MS-PBEl gives the (100) surface of Mg4Ag3 intermetallic (I4/mmm) (t_film = 8.3 Å) a density of states within about 0.2 eV of the Fermi level of 0.327 states/eV per atom.
SG4 gives a (11-20) film of W2Al (about 13 Å thick ({110} on the underlying cubic axes)) a density of states within about 0.2 eV of the Fermi level of 0.647 states/eV per atom.
r²SCAN+SOC gives Pt3Pd7 intermetallic (C2/m) a density of states within about 0.2 eV of the Fermi level of 1.633 states/eV per atom.
DFT (LDA) predicts that the (001) surface of silver sulfide (AgS2) (Pa-3) (t_film = 6.1 Å) has a density of states within about 0.2 eV of the Fermi level of 0.786 states/eV per atom.
DFT-PBEsol predicts that MnRhNiAl (F-43m) has a density of states within about 0.2 eV of the Fermi level of 0.598 states/eV per atom, a mean Fermi velocity of 3.869 10⁵ m/s, a spin polarisation near the Fermi level of -23.99 %, an elastic constant C11 of 184.4 GPa, an elastic constant C12 of 192.2 GPa and an elastic constant C44 of 120.8 GPa.
DFT-r2SCAN predicts that a slab cut parallel to the (100) plane of yttrium telluride (YTe2) (thickness of about 11 Å, with substitution of the outermost Te by Se) (remark: doubtful) has a density of states within about 0.2 eV of the Fermi level of 0.375 states/eV per atom.
DFT (LDA) gives RuCo2Ag intermetallic (P3m1) a density of states within about 0.2 eV of the Fermi level of 0.990 states/eV per atom, a mean Fermi velocity of 3.063 10⁵ m/s, a spin polarisation near the Fermi level of -3.50 % and a largest spin moment on one atom of 1.630 μB.
DFT-HSE06 predicts that the (11-20) surface of Pd2In3 intermetallic (P-3m1) (t_film = 6.8 Å) (remark: doubtful) has a density of states within about 0.2 eV of the Fermi level of 0.262 states/eV per atom.
vdW-DF-cx predicts that the (110) surface of MnFePtNi3 intermetallic (P4mm) (t_film = 7.4 Å) has a density of states within about 0.2 eV of the Fermi level of 1.101 states/eV per atom, a spin polarisation near the Fermi level of -33.18 % and a largest spin moment on one atom of 3.925 μB.
DFT (LDA) gives an isolated sheet of zirconium tantalum selenide (Zr2TaSe6) (R-3) (2-layer stack) (remark: doubtful: the average over energy may be far from the value at the Fermi level itself, and can even change the other way) a density of states within about 0.2 eV of the Fermi level of 0.429 states/eV per atom.
r²SCAN+rVV10 gives the (0001) surface of iridium zinc germanide (IrZn2Ge) (P6_3/mmc) (t_film = 16.4 Å) a density of states within about 0.2 eV of the Fermi level of 0.187 states/eV per atom.
DFT-PBEsol predicts that the (11-20) surface of IrRhNi2Al4 intermetallic (R-3m) (t_film = 6.2 Å) has a density of states within about 0.2 eV of the Fermi level of 0.480 states/eV per atom.
DFT-r2SCAN predicts that the (100) surface of magnesium manganese silicide (MgMnSi) (P4/nmm) (t_film = 3.8 Å) has a density of states within about 0.2 eV of the Fermi level of 0.436 states/eV per atom, a spin polarisation near the Fermi level of -15.54 % and a largest spin moment on one atom of 3.822 μB.
HSE12 predicts that a slab cut parallel to the (010) plane of Au6Ag5Sn intermetallic (~9 Å slab cut parallel to {11-20} of the hexagonal parent structure, with Li occupying the outermost Ag sites) has a density of states within about 0.2 eV of the Fermi level of 0.273 states/eV per atom.
DFT-PBEsol predicts that the (10-10) surface of Mn6Ge2P (P-62m) (21.9 Å film) has a density of states within about 0.2 eV of the Fermi level of 0.876 states/eV per atom, a spin polarisation near the Fermi level of 34.98 % and a largest spin moment on one atom of 2.838 μB.
DFT (LDA) predicts that the (001) surface of gold indium germanide (Au8In2Ge) (Immm) (t_film = 5.9 Å) (remark: doubtful) has a density of states within about 0.2 eV of the Fermi level of 0.331 states/eV per atom.
DFT-r2SCAN predicts that the (100) surface of AuCu5 intermetallic (Cmmm) (t_film = 3.7 Å) has a density of states within about 0.2 eV of the Fermi level of 0.293 states/eV per atom.
HISS gives the (10-10) surface of Mg3Ir2RhIn3 intermetallic (P-62m) (t_film = 19.9 Å) a density of states within about 0.2 eV of the Fermi level of 0.306 states/eV per atom.
DFT (LDA) gives Cd2SSe (Pmmn) a density of states within about 0.2 eV of the Fermi level of 0.258 states/eV per atom.
DFT-PBEsol gives a slab cut parallel to the (100) plane of terbium iridium germanide (TbIr2Ge2) (thickness of about 8 Å, with substitution of the outermost Ir by Pt) a density of states within about 0.2 eV of the Fermi level of 1.877 states/eV per atom, a spin polarisation near the Fermi level of -67.86 % and a largest spin moment on one atom of 5.818 μB.
vdW-DF3-opt2 predicts that the (110) surface of hafnium niobium germanide (Hf2NbGe) (P4/mmm) (t_film = 7.4 Å) has a density of states within about 0.2 eV of the Fermi level of 0.960 states/eV per atom.
DFT-r2SCAN gives a slab cut parallel to the (100) plane of MnAu3 intermetallic (thickness of about 8 Å, with substitution of the outermost Au by Cu) a density of states within about 0.2 eV of the Fermi level of 0.457 states/eV per atom, a spin polarisation near the Fermi level of -28.67 % and a largest spin moment on one atom of 4.476 μB.
r²SCAN+D3(BJ)-ATM predicts that the (10-10) surface of Cu2Al intermetallic (P-3m1) (t_film = 10.7 Å) has a density of states within about 0.2 eV of the Fermi level of 0.314 states/eV per atom.
DFT-r2SCAN predicts that Hf3MnIr2 (P4/mmm) has a density of states within about 0.2 eV of the Fermi level of 0.381 states/eV per atom.
SOGGA gives the (100) surface of YPtAu2 intermetallic (I4/mmm) (t_film = 6.1 Å) a density of states within about 0.2 eV of the Fermi level of 0.625 states/eV per atom.
DFT-PBEsol predicts that the (100) surface of MgZr2In intermetallic (I4/mmm) (t_film = 8.7 Å) has a density of states within about 0.2 eV of the Fermi level of 1.066 states/eV per atom.
DFT-PBEsol predicts that the (010) surface of scandium hafnium nitride (Sc4HfN5) (Immm) (t_film = 8.9 Å) has a density of states within about 0.2 eV of the Fermi level of 0.143 states/eV per atom.
DFT-PBEsol predicts that the (100) surface of NbPd2 intermetallic (I4/mmm) (t_film = 6.7 Å) has a density of states within about 0.2 eV of the Fermi level of 1.251 states/eV per atom.
HSE12s gives the (100) surface of BaMgAg (P4/nmm) (4.7 Å film) a density of states within about 0.2 eV of the Fermi level of 0.727 states/eV per atom.
DFT-HSE06 predicts that the (110) surface of TaCo2Al (Fm-3m) (4.2 Å film) has a density of states within about 0.2 eV of the Fermi level of 0.218 states/eV per atom, a spin polarisation near the Fermi level of -70.02 % and a largest spin moment on one atom of 1.566 μB.
rev-vdW-DF2 gives the (111) surface of L12 AgCu3 (Pm-3m) (4.3 Å film) a density of states within about 0.2 eV of the Fermi level of 0.295 states/eV per atom.
DFT-PBEsol predicts that the (010) surface of YZr2Ga (Cmcm) (10.3 Å film) has a density of states within about 0.2 eV of the Fermi level of 1.108 states/eV per atom.